DFT results

pristine monoclinic HfO2(001), C atom (in CHO2; bonded to H and 2 O) of reacted HCOOH (split into CHO2 (on Hf) and H (on O)), surface coverage 0.95 nm⁻²; r2SCAN+rVV10 (remark: the surface is metastable, as it has a lower form; other products may be lower); carbon–hydrogen bond length 1.09 Å; smallest bonded C–O distance 1.24 Å; C-O bond length (max) 1.28 Å; height above the topmost non-hydrogen atom of the adsorbate-free surface 1.1 Å
clean (110)-oriented In0.5Ga0.5As surface, C atom (bonded to 3 H and C) of intact adsorbed acetic acid, surface coverage 0.69 nm⁻²; r2SCAN+rVV10 (remark: the alloy is an ordered stand-in); carbon–hydrogen bond length 1.09 Å; r(C-C) 1.48 Å; height above the topmost non-hydrogen atom of the adsorbate-free surface 2.6 Å